First-principles data

| formula | symmetry | theory | remark | mixing enthalpy with respect to P4/ncc WS3 and P4/ncc MoS3 [meV atom⁻¹] |
|---|---|---|---|---|
| Mo3WS12 | P4 | TPSS | doubtful: it includes the strain energy of another functional's geometry | -0.022 |